Calculated properties

| Compound | Space group | Case | Functional | Result |
|---|---|---|---|---|
| Sn5Ge5Si6 | P1 | In substituting for Sn (site 1 of 5), 1 in 10 | r²SCAN | unit-cell parameter a 4.076 Å; b-axis lattice constant 7.235 Å; unit cell dimension c 14.23 Å; average distance from the dopant site to its 4 nearest neighbors 2.596 Å; volume change per atom -0.394 % |
| intermetallic Ti2TaMn | P4/mmm, tetragonal | - | r²SCAN | unit-cell parameter a 2.985 Å; unit cell dimension c 6.888 Å; crystallographic density D_x 8.970 g cm⁻³; ⟨d_NN⟩ 2.640 Å; smallest interatomic separation 2.545 Å |